Calculated properties

Calculations on the recoil ejection of ZnCl2 from the surface of rearranged form of amorphous InGaZnO4 with OH, then modified (added HCl: 6.9 per nm²) (kick along the outward normal to the group ZnCl2 as a whole, which has 2 Zn-Cl bonds to the surface and whose Zn lies 2.13 Å below the highest atom, 1.16 nm² cell at 0 K, one trajectory after a recoil of 2.843 eV) with r²SCAN molecular dynamics (remark: may be off, as the trajectory didn't conserve energy well; a learned potential made the glass) yield a magnetic moment within the ZnCl2's atomic spheres (at 343.3 fs) of 0.00 μB.